Calculated properties

Q: What does rev-vdW-DF2 give for the reaction BH3* + F* → BH2* + HF* on Mo(321) precovered with 10.8 F per nm² (1.11 nm² cell) (remark: this method missed its lab check on clean surfaces' barriers)?
A: The Ea,rev (from separately adsorbed products) is 0.54 eV.

Task: estimate the r²SCAN+rVV10 result for a surface Ti atom (bonded to 5 O, and to O of the adsorbate; 0.8 Å below the adsorbate-free surface's top heavy atom) beside intact adsorbed CoCp(CO)2 on pristine (101) facet of anatase TiO2 (θ = 0.86 nm⁻²).
Answer: Ti-O bond length (min) 1.80 Å, Ti-O bond length (max) 2.04 Å and distance from surface Ti to the bonded O atom of the adsorbate 2.39 Å

Q: What does G0W0@ωB97X-D3(BJ)//ωB97X-D3(BJ) give for gaseous CuCl(CNMe) (name: chloro(methyl isocyanide)copper) (remark: not checked against measurements)?
A: The ionization energy of occupied level 7, counted from the highest, degenerate levels grouped is 15.7 eV, the ionization energy of occupied level 8, counted from the highest, degenerate levels grouped is 17.7 eV, the ionization energy of occupied level 9, counted from the highest, degenerate levels grouped is 19.8 eV, the ionization energy of occupied level 10, counted from the highest, degenerate levels grouped is 22.4 eV, the ionization energy of occupied level 11, counted from the highest, degenerate levels grouped is 26.3 eV and the ionization energy of occupied level 12, counted from the highest, degenerate levels grouped is 31.4 eV.

Task: estimate the LAK with a full core hole on r²SCAN geometries result for an O atom (neighbours In at 2.13 Å (which has 6 O), In at 2.13 Å (4 O), In at 2.17 Å (5 O), In at 2.39 Å (6 O); 2.36 Å from the defect) at an O vacancy (charge 0; the missing O was bonded to 3 In; nearest metals In at 1.6 Å, In at 2.0 Å, In at 2.1 Å, Zn at 3.6 Å and Zn at 3.6 Å) in amorphous In-Zn-O with In:Zn = 2:1 (spectrum broadened by 1 eV, photon energies calibrated using the experimental ZnO peak) (remark: not checked against measurements; a learned potential made the glass).
Answer: maximum cross-section σ_max of the 1st of 2 O K-edge absorption peaks 0.87 Mb and absolute height of the 2nd of 2 peaks in the oxygen K-edge absorption spectrum 0.74 Mb

Q: What does DFT-PBEsol give for N diffusion along the Cu(111)/Ti-terminated TiN(111) coincidence interface (commensurate 4:3 interface supercell, rotated 30°, TiN strained -2.4%/-2.4%) (remark: the same calculation in r2SCAN missed its lab check; an idealized interface)?
A: The interstitial N migration energy along [-101] is 0.80 eV and the interstitial N migration energy along [1-21] is 0.80 eV.

Q: What does DFT-HSE06 give for the Au_In defect in cubic ordered In0.25Al0.75P (P-43m) (alloy with an ordered atomic arrangement)?
A: The full width at half maximum of the emission band at room temperature for hole capture at charge -2 is 0.27 eV.

Q: What does harmonic transition-state theory on optB88-vdW//rev-vdW-DF2 give for the reaction Sc(Me-amd)2* → Sc(CH3NC(CH3)NCH2)(Me-amd)* + H* on Sc/Si-terminated ScSi(010) (axes c < a < b) (Me-amd: N,N'-dimethylacetamidinate) (remark: the same calculation in rev-vdW-DF2 missed its lab check on barriers)?
A: The decadic logarithm of the forward rate coefficient in s⁻¹ at 200 °C is 3.7, the decadic logarithm of the forward rate coefficient in s⁻¹ at 300 °C is 5.3, the decadic logarithm of the forward rate coefficient in s⁻¹ at 400 °C is 6.4 and the log10 of the backward rate constant in site⁻¹ s⁻¹ at 300 °C and unit coverages is 4.1.

Q: What does PBEsol on r²SCAN geometries give for an extra Ge atom in organosilicate glass (SiCOH) with one methyl group to three Si (charge +1, Fermi level at mid-gap, mean over cells' lowest sites) (remark: not checked against measurements; the glass is a bond-switching model)?
A: The heat of solution relative to bulk Ge is 3.17 eV and the solution energy referenced to the isolated Ge atom is -0.98 eV.

Task: estimate the rev-vdW-DF2 result for the band of the Ge-H stretch of GeH bonded to three Ge (2 modes per cell) beside the reacting site before the step B2H6(g) → BH3* + BH3(g) (at two bonded surface atoms (bare Ge and bare Ge)) on otherwise H-saturated Ge(110) surface (1.4 nm² surface cell).
Answer: mean bond distance of the stretching bonds 1.563 Å

Q: What does PBEsol at r²SCAN's lattice give for the N_O defect in o-HfO2 (Pca21) (C1-symmetric defect at the 3-fold O site, q = +2)?
A: The N-O bond distance at the defect site is 1.394 Å.

Task: estimate the harmonic transition-state theory on RPBE//rev-vdW-DF2 result for the reaction MoO2Cl2* + SiI3* → MoO2Cl* + SiClI3* on Mo/Si-terminated tetragonal MoSi2(110).
Answer: 200 °C forward rate constant per site at unit coverages, log10(k/s⁻¹) 1.2, 300 °C forward rate constant per site at unit coverages, log10(k/s⁻¹) 3.3, 400 °C forward rate constant per site at unit coverages, log10(k/s⁻¹) 4.7 and log10 of the backward rate constant in site⁻¹ s⁻¹ at 300 °C and unit coverages 6.9

Task: estimate the harmonic transition-state theory on optB88-vdW//rev-vdW-DF2 result for Hf(HBr)(NH2)Br2* → Hf(NH2)Br2* + HBr* on Hf/N-terminated HfN(100) (remark: the same calculation in rev-vdW-DF2 missed its lab check on barriers; a structure isn't fully relaxed; a bond is so stretched that an adsorbate may be little more than its pieces; freeing the products takes more than this barrier; the barrier may be far too high, as the path may not begin at the reactant's lowest pose; only an estimate, as no saddle converged; a reactant or product has no intact minimum).
Answer: decadic logarithm of the forward rate coefficient in s⁻¹ at 200 °C 7.1, decadic logarithm of the forward rate coefficient in s⁻¹ at 300 °C 8.0 and decadic logarithm of the forward rate coefficient in s⁻¹ at 400 °C 8.6